According to HSE06-D3(BJ)//r²SCAN+rVV10, the reaction Zn(OCH3)2* → Zn vacancy + Zn(OCH3)2(g) at a top Zn atom (originally bonded to 4 F and 1 O) on (101̄0) surface of fluorinated wurtzite-type ZnO, 11.9 F atoms/nm² (cell area 1.34 nm²) (remark: not checked against measurements; the surface is metastable, as it has a lower form) has an E_des of the etch product of 3.32 eV.
According to rev-vdW-DF2//r²SCAN+rVV10, the reaction Hf(acac)4* → Hf vacancy + Hf(acac)4(g) at a top Hf atom (originally bonded to already come out onto the surface, 6.3 Å from its site, and has 6 F) on fluorinated m-HfO₂(1̄11), F areal density 18.3 × 10¹⁴ cm⁻² (rebuilt surface geometry, in-plane cell area 1.31 nm²) (remark: not checked against measurements; a state may be metastable; crowded by its periodic images; the surface has many rebuilt forms, and lower ones may exist; the surface is metastable, as it has a lower form) has an E_des of the etch product of 3.13 eV.
According to rev-vdW-DF2//r²SCAN+rVV10, the reaction Co* + 2 Cl* → CoCl2(g) at the added Co atom (originally bonded to 4 Cl) on CoCl₂(101̄4) + 1 CoCl₂ unit (cell area 1.49 nm²) (remark: not checked against measurements) has an E_des of the etch product of 1.27 eV.
According to RPBE//r²SCAN+rVV10, the reaction Ga(dmae)2* + F* → Ga vacancy + GaF(dmae)2(g) (dmae = 2-dimethylaminoethoxide) at a top Ga atom (originally bonded to 3 F and 2 O) on fluorinated β-Ga2O3(010), with 11.6 F per nm² (1.37 nm² cell) (remark: not checked against measurements; a state may be metastable; the surface is metastable, as it has a lower form) has an E_des of the etch product of 1.39 eV.
According to HSE06-D3(BJ)//r²SCAN+rVV10, the reaction Ti(acac)4* → Ti vacancy + Ti(acac)4(g) at a top Ti atom (originally bonded to 4 O and 2 F) on fluorinated anatase TiO₂(101), with 10.3 F per nm² (cell area 1.16 nm²) (remark: not checked against measurements; crowded by its periodic images) has an E_des of the etch product of 3.83 eV.
At the HSE06-D3(BJ)//r²SCAN+rVV10 level, the reaction Hf(NMe2)* + 3 F* → Hf vacancy + HfF3(NMe2)(g) at a top Hf atom (originally bonded to 6 F) on HfF₄(100) slab (cell area 1.52 nm²) (remark: not checked against measurements) shows an E_des of the etch product of 3.64 eV.
At the RPBE//r²SCAN+rVV10 level, the reaction ZrCl* + 3 F* → ZrF3Cl(g) at the added Zr atom (originally bonded to 6 F) on β-phase ZrF₄(100) with a single added ZrF₄ unit (cell area 1.54 nm²) (remark: not checked against measurements) shows an E_des of the etch product of -0.33 eV.
According to rev-vdW-DF2//r²SCAN+rVV10, the reaction ZrH4* → Zr vacancy + ZrH4(g) at a top Zr atom (originally bonded to 6 F) on β-ZrF4(100) (1.54 nm² cell) (remark: not checked against measurements) has an E_des of the etch product of 3.48 eV.
According to r²SCAN+rVV10, the reaction Ni(CH3CN)2* + 2 Cl* → Ni vacancy + NiCl2(CH3CN)2(g) at a top Ni atom (originally bonded to 5 Cl) on NiCl₂(101̄4) slab (cell area 1.44 nm²) (remark: not checked against measurements; another spin state is close in energy) has an E_des of the etch product of 2.44 eV.
According to HSE06-D3(BJ)//r²SCAN+rVV10, the reaction La(Me2amd)* + 2 F* → La vacancy + LaF2(Me2amd)(g) (Me2amd = N,N'-dimethylacetamidinate) at a top La atom (originally bonded to 9 F) on LaF3(0001) (1.33 nm² cell) (remark: not checked against measurements) has an E_des of the etch product of 5.45 eV.
According to RPBE//r²SCAN+rVV10, the reaction Mg(NMe2)* + F* → Mg vacancy + MgF(NMe2)(g) at a top Mg atom (originally bonded to 5 F) on MgF₂(110) slab (cell area 1.58 nm²) (remark: not checked against measurements) has an E_des of the etch product of 2.87 eV.
At the r²SCAN+rVV10 level, the reaction Al(hfac)* + 2 F* → Al vacancy + AlF2(hfac)(g) at a top Al atom (originally bonded to 5 F) on α-AlF3(01-12) at its fivefold site (1.92 nm² cell) (remark: not checked against measurements) shows an E_des of the etch product of 6.00 eV.
At the ωB97M-V//r²SCAN+rVV10 level, the reaction Zn(NH3)2* + 2 F* → Zn vacancy + ZnF2(NH3)2(g) at a top Zn atom (originally bonded to 5 F) on ZnF₂(110) slab (cell area 1.65 nm²) (remark: not checked against measurements; a state may be metastable) shows an E_des of the etch product of 3.96 eV.
According to r²SCAN+rVV10, the reaction Ca(Me2amd)2* + 2 H* (on O) → Ca vacancy holding 2 H + Ca(Me2amd)2(g) (Me2amd = N,N'-dimethylacetamidinate) at a top Ca atom (originally bonded to 5 O) on adsorbate-free CaO(100) (cell area 1.37 nm²) (remark: not checked against measurements; a state may be metastable) has an E_des of the etch product of 3.88 eV.
At the RPBE//r²SCAN+rVV10 level, the reaction AlBr* + 2 F* → Al vacancy + AlF2Br(g) at a top Al atom (originally bonded to 2 O and 2 F) on amorphous Al₂O₃ with 7.2×10¹⁴ F atoms/cm² (cell area 1.11 nm²) (remark: not checked against measurements; one patch of a glass that a learned potential made; the surface is metastable, as it has a lower form) shows an E_des of the etch product of 1.62 eV.
At the r²SCAN+rVV10 level, the reaction Sn(PMe3)* + 4 F* → Sn vacancy + SnF4(PMe3)(g) at a top Sn atom (originally bonded to 6 F) on SnF₄(001) slab (cell area 1.65 nm²) (remark: not checked against measurements; a state may be metastable) shows an E_des of the etch product of 5.51 eV.